Calculated properties

crystal & space group & system & theory & remark & result \\
\hline
wurtzite AlN & P63mc & interstitial N next to interstitial N, charge +2, Cs symmetry, local vibrational mode: the 3rd highest of 4, mainly a stretch of N-N & r2SCAN meta-GGA & - & harmonic isotopic shift on replacing both ¹⁴N atoms of the defect with ¹⁵N -20.5 cm⁻¹; ¹⁴N → ¹⁵N isotope shift of the harmonic frequency for an N atom 1.37 Å from the defect N atom -14.6 cm⁻¹ \\
CuAu-type In$_{0.5}$Ga$_{0.5}$As & - & In-site Si adjacent to the H interstitial, In and Ga in alternate (001) planes (the real alloy is mostly random), charge 0, Cs symmetry, local vibrational mode: the 3rd highest of 5, a bend or wag of H across its bond to Si & r2SCAN meta-GGA & - & deuterium isotopic shift Δν in the harmonic approximation (D substituted for the defect H) -233.5 cm⁻¹; ratio of harmonic wavenumbers before and after replacing the H atom in the defect with deuterium 1.400 \\
hexagonal GaN & - & Ga-site B adjacent to Ga-site In, charge +1, C1 symmetry, local vibrational mode: the 6th highest of 9, mostly of atoms other than the defect's B, in a phonon gap & r2SCAN meta-GGA & its lab check passed, but had no case like this & harmonic ¹⁴N → ¹⁵N isotope shift for an N atom 1.51 Å from the defect B atom -7.8 cm⁻¹ \\
4H-SiC & - & Si-site B adjacent to Si-site Mg, 4H polytype, charge -2, C1 symmetry, local vibrational mode: the 2nd highest of 3, in a phonon gap & r2SCAN meta-GGA & its lab check passed, but had no case like this & change in harmonic wavenumber when the defect's boron-11 atom is replaced by boron-10 4.4 cm⁻¹ \\
bixbyite In2O3 & Ia-3 & N on O's site next to N on O's site, charge +1, C2 symmetry, local vibrational mode: the only one, mainly a stretch of N-N & r2SCAN meta-GGA & its lab check passed, but had no case like this & harmonic isotopic shift on replacing both ¹⁴N atoms of the defect with ¹⁵N -33.6 cm⁻¹ \\
alpha-BeO & - & vacancy on the O sublattice adjacent to the H interstitial, charge -3, C1 symmetry, local vibrational mode: the highest of 3, mainly a stretch of Be-H & r2SCAN meta-GGA & rough, as the stretch pulls hard on its neighbours & deuterium isotopic shift Δν in the harmonic approximation (D substituted for the defect H) -557.2 cm⁻¹; ratio of harmonic wavenumbers before and after replacing the H atom in the defect with deuterium 1.362 \\
hexagonal La$_2$O$_3$ & - & La-site Hf adjacent to an O self-interstitial, charge -1, C3 but nearly C3v symmetry, local vibrational mode: the highest of 4, an asymmetric Hf-O-O stretch & r2SCAN meta-GGA & its lab check passed, but had no case like this; the structure may be metastable in r2SCAN & harmonic ¹⁶O → ¹⁸O isotope shift for the defect O atom -27.3 cm⁻¹ \\
rutile SnO$_2$ & #136 & Sn-site Zn adjacent to the H interstitial, charge -1, C1 symmetry, local vibrational mode: the 2nd highest of 2, a bend or wag of H across its bond to O & r2SCAN meta-GGA & - & deuterium isotopic shift Δν in the harmonic approximation (D substituted for the defect H) -285.8 cm⁻¹; ratio of harmonic wavenumbers before and after replacing the H atom in the defect with deuterium 1.344; harmonic isotopic shift on replacing ¹⁶O with ¹⁸O at a site 0.98 Å from the defect's H -3.7 cm⁻¹ \\
2H-MoS2 & P63/mmc & C on S's site next to Re on Mo's site, 2H polytype, at the measured lattice, charge -1, Cs symmetry, local vibrational mode: the 2nd highest of 3 & r2SCAN meta-GGA & - & harmonic vibrational frequency shift on substituting ¹³C for the defect's ¹²C -22.2 cm⁻¹ \\
β-Ga$_2$O$_3$ & - & Ga-site Li adjacent to the H interstitial, charge 0, at a 4-fold site of Ga, C1 symmetry, local vibrational mode: the highest of 2, mainly a stretch of O-H & r2SCAN meta-GGA & a nearby empty level may soften the modes too much & deuterium isotopic shift Δν in the harmonic approximation (D substituted for the defect H) -997.3 cm⁻¹; ratio of harmonic wavenumbers before and after replacing the H atom in the defect with deuterium 1.374; harmonic isotopic shift on replacing ¹⁶O with ¹⁸O at a site 0.97 Å from the defect's H -11.7 cm⁻¹ \\
ordered Hf$_{0.5}$Zr$_{0.5}$O$_2$ & #7 & O-site N adjacent to Hf-site Si, polar orthorhombic phase, Hf and Zr in alternate (001) planes, charge -1, at a 4-fold site of O, C1 symmetry, local vibrational mode: the 3rd highest of 3 & r2SCAN meta-GGA & its lab check passed, but had no case like this & harmonic vibrational frequency shift on substituting ³⁰Si for the defect's ²⁸Si -2.3 cm⁻¹; isotopic shift in harmonic frequency on replacing the defect's ¹⁴N with ¹⁵N -4.6 cm⁻¹ \\
3C-GaP & - & P-site N adjacent to P-site O, charge -1, C1 symmetry, local vibrational mode: the 4th highest of 5 & r2SCAN meta-GGA & the cell may be too small & harmonic ¹⁶O → ¹⁸O isotope shift for the defect O atom -0.8 cm⁻¹; isotopic shift in harmonic frequency on replacing the defect's ¹⁴N with ¹⁵N -12.1 cm⁻¹ \\